Computed values

With DFT (r2SCAN), we obtain for missing O atom with 2 H atoms added, near the boundary of amorphous SiO2 on amorphous InGaZnO4 (3.3 Å from interface 1 on the amorphous InGaZnO4 side) (remark: one site in one model; shallow levels aren't counted; the passivant doesn't stay bonded at the defect; includes a wider rearrangement of the stack) a charge state stable throughout the band gap of amorphous InGaZnO4 of 4 e.
With TASK, we obtain for an O vacancy near the interface of amorphous Al2O3 on amorphous InGaZnO4 (1.4 Å into the amorphous Al2O3 from interface 2, at a site bonded to 3 Al) (remark: one site in one model; shallow levels aren't counted; a nearby site is lower; a lower state of another sort isn't counted; a lower structure may be missing) a charge state stable throughout the band gap of amorphous InGaZnO4 of 2 e.